## HfZrO4 (Pc), Ti–Al defect pair (Ti(Hf)–Al(Zr)), chemically ordered alloy, most stable configuration at every charge state
r²SCAN results
remark: not checked against measurements
ΔV_rel (q = -2, E_F = E_V): -0.8 Å³
relaxation volume of the defect with charge -2, electron chemical potential at the CBM: -5.0 Å³

## monoclinic ZrO2 (P21/c), vacancy–La defect pair (Va(O)–La(Zr)), charge +2, spin 1/2, on the O site with 3 Zr at a mean 2.09 Å, about C1 symmetry, nucleus: Zr with 7 O at 2.07 to 2.22 Å, 4.37 Å from the atom with the most spin
r²SCAN on HSE06 geometries results
remark: the isotropic part is numerically unsure by about 3 MHz; the isotropic part lacks core polarization; in a test radical the isotropic part was over 25% off the all-electron value
isotropic ⁹¹Zr HFCC: -3.86 MHz

## a free-standing (101) film of 6 cation layers cut from anatase (I41/amd) TiO2, 2×1 cell, bare, doped with 2 Al for Ti and 1 O vacancy per 39 Å² cell, dopants in the middle layers
r²SCAN on r²SCAN+rVV10 geometries results
remark: not checked against measurements
solution energy (taking up corundum and giving off rutile TiO2): 0.844 eV per Al
absolute change in vacuum-level offset upon doping: 0.17 eV

## zircon-type HfSiO4, Mn substituting for Hf (Mn(Hf)), total magnetic moment 4 μB for q = +1 and 3 μB for q = 0
DD-r²SCAN results
remark: the spin is unsure
charge-state transition level (+/0) referenced to the VBM: 1.35 eV
charge-state transition level (+/0) under the CBM: 7.23 eV

## CH3CH2I on Ru(0001) with 9.8 preadsorbed O atoms per nm², slab cell with a surface area of 1.02 nm²
optB88-vdW//rev-vdW-DF2 results
remark: the same calculation in rev-vdW-DF2 missed its lab check on clean surfaces
adsorption energy, with more negative values meaning stronger binding: -1.31 eV
ΔΔE_ads vs. clean surface (positive = weaker binding): 0.09 eV

## In-Ga-Zn oxide (amorphous, 1:2:1 metal atomic ratio), In atom (bonded to 6 O; to 5 O without the defect; 3.57 Å from the defect) at an O vacancy (charge 0; the missing O was bonded to 1 In and 2 Ga; nearest metals Ga at 1.6 Å, In at 1.9 Å, Ga at 2.4 Å, Zn at 2.8 Å and In at 3.6 Å)
r²SCAN results
remark: such values missed their lab check, which had only other elements; a learned potential made the glass
¹¹⁵In C_Q: 341 MHz
electric-field-gradient (EFG) asymmetry η: 0.26

## alpha-Al2O3 (R-3c), Nb on Al's site, net spin 2 μB at charge 0 and 3 μB at charge -1
r²SCAN results
remark: such values missed their lab check
FWHM at 0 K of the luminescence from hole capture by a centre of charge -1: 0.72 eV

## pristine molybdenum (211) surface, recoil ejection of Mo from the surface, surface-normal outward recoil, E_r = 9.333 eV, Mo with 12 Mo-Mo bonds to the surface, 1.05 Å below the topmost atom, lateral cell 0.97 nm², 0 K, one trajectory
r²SCAN molecular dynamics results
PE gain (t = 13.67 fs): 1.24 eV
PE gain (t = 25.2 fs): 2.35 eV
PE gain (t = 40.13 fs): 3.10 eV
PE gain (t = 53.23 fs): 3.67 eV
PE gain (t = 70.12 fs): 4.69 eV
PE gain (t = 89.11 fs): 5.73 eV

## outward N diffusion step at the NiAl(110) surface terminated by Al and Ni, adsorbed nitrogen at 5.7 atoms per nm² (4 per cell), only the most loosely bound atom below the surface, moving from its most favorable site between 2.15 and 4.3 Å deep to the most favorable one at most 2.15 Å deep
rev-vdW-DF2 results
remark: not checked against measurements
overall energy barrier without zero-point correction: 0.09 eV
zero-point vibrational energy (ZPVE) correction to the barrier height: -0.02 eV
attempt frequency ν_0 (T = 300 °C): 7.7e+12 s⁻¹

## HfO2(-111) (monoclinic, clean surface), N atom (bonded to 3 F, and to Hf of the surface) of intact adsorbed NF3, adsorption density 0.76 nm⁻²
HSE06 ΔSCF on r²SCAN+rVV10 geometries results
remark: its lab check passed, but had no case like this; at best metastable, as a reacted form is lower; less sure, as electrons probably drifted into a level that the hole pulls down
BE(N 1s) relative to E_vac of the surface prior to adsorption (single-line experimental calibration): 413.48 eV

## initially bare InP(110), after adsorbing 10.9 H per nm², 1.47 nm² cell
RPBE//r²SCAN+rVV10 results
remark: a rebuilt layer, which a real surface needn't reach; r2SCAN+rVV10 missed its lab check on level shifts
modification-induced vacuum level shift, measured against the potential deep inside the slab: -0.62 eV

## amorphous Ga-Zn mixed oxide with a molar Ga-to-Zn ratio of 1:2, Ga atom (bonded to 4 O; 3.38 Å from the defect) at an O vacancy holding two H (charge 0; as two H on metals; the missing O was bonded to 2 Ga and 1 Zn; nearest metals Zn at 1.7 Å, Ga at 2.3 Å, Ga at 2.3 Å, Zn at 3.4 Å and Ga at 3.4 Å)
LAK on r²SCAN geometries results
remark: such values missed their lab check; a learned potential made the glass
gallium-71 quadrupolar coupling C_Q: 15.8 MHz